Pt on Si's site next to interstitial Li in diamond cubic Si (Fd-3m) (charge -1, spin 1, about Cs symmetry, nucleus: Si with 4 Si at 2.35 to 2.37 Å, 3.7 Å from the atom with the most spin, mean of 2 alike) was studied in DD-PBE0 on HSE06 geometries (remark: the ground state is unsure; sensitive to the k-mesh; rough, as it's sensitive to the k-mesh; the isotropic part lacks core polarization), where its isotropic HFCC of ²⁹Si equals -17.8 MHz and its ²⁹Si anisotropic HFCC A_aniso (A∥ = A_iso + 2A_aniso) equals -1.89 MHz.